| Crystal | Space group | System | Method | Remark | Electron effective mass [m₀] |
|---|---|---|---|---|---|
| rhombohedral MgSiCl₆ | R-3, no. 148 | - | DFT (PBEsol) | - | 0.66 |
| ZrMo2Se8 | P-3m1 | - | HSE06+D3(BJ) | - | 0.63 |
| hexagonal CsIrS₂ | P6₃/mmc, no. 194 | - | BEEF-vdW | - | 0.45 |
| rhombohedral Ga₂Al₅Sb₇ | R3m, no. 160 | - | DFT (r2SCAN) | - | 0.12 |
| triclinic Ag₂Zn₂AlGaSe₆ | P1, no. 1 | -1.5% [010] uniaxial strain | hybrid DFT (HSE06) | - | 0.14 |
| monoclinic yttrium oxytungstate | C2/m, no. 12 | - | DFT (PBEsol) | doubtful | 1.43 |
| triclinic C₄H₁₂F₄O₂Se₂Sn₂ | P-1, no. 2 | at a pressure of 0.5 GPa | PBEsol+D3(BJ) | doubtful | 2.15 |
| rhombohedral CdPbF₆ | R-3, no. 148 | - | DFT (PBEsol) | - | 0.34 |